First-principles data

tetragonal Ti₂NbZn(100) in I4/mmm, 3.9 Å film; TM; near-Fermi-level density of states (DOS, window half-width ≈ 0.2 eV): 1.279 states/eV per atom
tetragonal MgY₂Sc(110) in P4mm, 12.4 Å film; HISS; near-Fermi-level density of states (DOS, window half-width ≈ 0.2 eV): 1.034 states/eV per atom
tetragonal TiCoAl in I4mm, neutral cobalt monovacancy, 27-atom cell, from the pure elements; BLYP (remark: doubtful: it includes the strain energy of another functional's geometry); ΔEf: 0.96 eV
MnCoPtZn in F-43m; r²SCAN; a-axis lattice constant: 5.971 angstrom